Calculated properties

G0W0@ωB97X-D3(BJ)//ωB97X-D3(BJ) run on gaseous MoCl5(thf), name: pentachloro(tetrahydrofuran)molybdenum (remark: not checked against measurements) finished: vertical ionization energy from occupied level 19 (counted from the HOMO, degenerate levels as one) = 13.8 eV, vertical ionization energy from occupied level 20 (counted from the HOMO, degenerate levels as one) = 14.4 eV, vertical ionization energy from occupied level 21 (counted from the HOMO, degenerate levels as one) = 14.5 eV, vertical ionization energy from occupied level 22 (counted from the HOMO, degenerate levels as one) = 14.5 eV, vertical ionization energy from occupied level 23 (counted from the HOMO, degenerate levels as one) = 15.3 eV, vertical ionization energy from occupied level 24 (counted from the HOMO, degenerate levels as one) = 16.0 eV
G0W0@ωB97X-D3(BJ)//ωB97X-D3(BJ) run on gaseous NiF(dmamp), name: (1-dimethylamino-2-methyl-2-propoxo)fluoronickel (remark: not checked against measurements) finished: vertical ionization energy from occupied level 19 (counted from the HOMO, degenerate levels as one) = 13.1 eV, vertical ionization energy from occupied level 20 (counted from the HOMO, degenerate levels as one) = 13.2 eV, vertical ionization energy from occupied level 21 (counted from the HOMO, degenerate levels as one) = 13.2 eV, vertical ionization energy from occupied level 22 (counted from the HOMO, degenerate levels as one) = 13.7 eV, vertical ionization energy from occupied level 23 (counted from the HOMO, degenerate levels as one) = 13.8 eV, vertical ionization energy from occupied level 24 (counted from the HOMO, degenerate levels as one) = 13.9 eV